First-principles data

With PBEsol, we obtain for trigonal GaAlPSb in #156 a formation energy of -0.17 eV/atom.